Within r2SCAN, the strontium copper sulfide Sr2Cu2S3 [No. 12] is found to have an electron mass (along c) of 0.24 m_e, an electron mass (along b) of 0.41 m_e and an electron mass (normal to the bc plane) of 0.47 m_e.
Within r2SCAN+rVV10, the lanthanum gold sulfide LaAuS2 [No. 11] is found to have an electron mass (at 2° from [101]) of 0.39 m_e, an electron mass (at 29° from the normal to the bc plane) of 0.46 m_e and an electron mass (along b) of 0.69 m_e.
SrAg2SnSe2S2 [No. 5] was studied in r2SCAN+rVV10, where its electron mass (along c) equals 0.19 m_e, its electron mass (normal to the bc plane) equals 0.30 m_e and its electron mass (along b) equals 0.44 m_e.
the strontium titanium fluoride SrTiF6 [No. 166] was studied in r2SCAN, where its electron mass (in the ab plane) equals 11 m_e and its electron mass (along c) equals 13 m_e.
Within r2SCAN, the strontium molybdenum nitride Sr3MoN4 [No. 31] is found to have an electron mass (along b) of 1.2 m_e, an electron mass (along a) of 1.7 m_e and an electron mass (along c) of 1.7 m_e.
the thallium nickel indium fluoride TlNiInF6 [No. 149] was studied in r2SCAN+U, where its electron mass (in the ab plane) equals 0.62 m_e and its electron mass (along c) equals 0.59 m_e.
Fr2Pb2Ge2O7 [P-3m1] was studied in r2SCAN, where its electron mass (in the ab plane) equals 0.52 m_e and its electron mass (along c) equals 2.2 m_e.
Within r2SCAN+U, the cesium cerium iron oxide Cs2CeFe2O6 [No. 166] is found to have an electron mass (in the ab plane) of 31 m_e and an electron mass (along c) of 20 m_e.
Within r2SCAN+rVV10, Ra2AtBrF2 [No. 99] is found to have an electron mass (in the ab plane) of 0.27 m_e and an electron mass (along c) of 0.26 m_e.
the sodium gallium sulfide NaGaS2 [No. 122] was studied in r2SCAN, where its electron mass (in the ab plane) equals 0.32 m_e and its electron mass (along c) equals 0.33 m_e.
Within r2SCAN+rVV10, C12H17NO7 [No. 5] is found to have an electron mass (at 22° from the normal to the ab plane) of 5.1 m_e, an electron mass (along [10−1]) of 18 m_e and an electron mass (along b) of 24 m_e.
Within r2SCAN+rVV10, the rubidium copper uranium selenide RbCuUSe3 [No. 63] is found to have an electron mass (along c) of 1.2 m_e and an electron mass (along a) of 5.9 m_e.
Within r2SCAN+rVV10, the rubidium mercury titanium sulfide Rb2HgTiS4 [No. 70] is found to have an electron mass (along c) of 5.0 m_e, an electron mass (along a) of 5.3 m_e and an electron mass (along b) of 6.3 m_e.
Within r2SCAN+U, the manganese tin fluoride Mn2SnF6 [No. 12] is found to have an electron mass (along b) of 0.64 m_e, an electron mass (at 3° from a) of 1.3 m_e and an electron mass (at 3° from the normal to the ab plane) of 10 m_e.
the sodium lead manganese bromide Na2PbMnBr6 [No. 146] was studied in r2SCAN+U+rVV10, where its electron mass (in the ab plane) equals 2.5 m_e and its electron mass (along c) equals 1.7 m_e.
the barium hafnium fluoride BaHfF6 [No. 166] was studied in r2SCAN, where its electron mass (in the ab plane) equals 1.2 m_e and its electron mass (along c) equals 1.0 m_e.
Within r2SCAN+rVV10, C24H36F3NO2 [P1] is found to have an electron mass (at 9° from b) of 4.8 m_e, an electron mass (at 18° from c) of 14 m_e and an electron mass (at 13° from the normal to the bc plane) of 21 m_e.
Within r2SCAN+rVV10, the barium beryllium chloride BaBeCl4 [No. 11] is found to have an electron mass (at 19° from [10−1]) of 1.1 m_e, an electron mass (along b) of 3.1 m_e and an electron mass (at 21° from [101]) of 4.4 m_e.
Within r2SCAN, the silver bismuth oxide AgBiO2 [No. 194] is found to have an electron mass (in the ab plane) of 0.39 m_e and an electron mass (along c) of 0.74 m_e.
Within r2SCAN, the hafnium titanium nickel antimonide Hf2TiNi4Sb4 [No. 121] is found to have an electron mass (in the ab plane) of 1.4 m_e and an electron mass (along c) of 0.56 m_e.
Within r2SCAN, Cu3As4O6F6 [No. 8] is found to have an electron mass (along a) of 11 m_e, an electron mass (along b) of 17 m_e and an electron mass (normal to the ab plane) of 49 m_e.
LiCuGa2Te4 [I-4] was studied in r2SCAN+rVV10, where its electron mass (in the ab plane) equals 0.24 m_e and its electron mass (along c) equals 0.30 m_e.
ScGaI4 [C2/m] was studied in r2SCAN+rVV10, where its electron mass (along b) equals 0.49 m_e and its electron mass (at 28° from the normal to the ab plane) equals 27 m_e.
Within r2SCAN+rVV10, the strontium indium arsenide SrInAs [No. 156] is found to have an electron mass (in the ab plane) of 0.28 m_e and an electron mass (along c) of 0.38 m_e.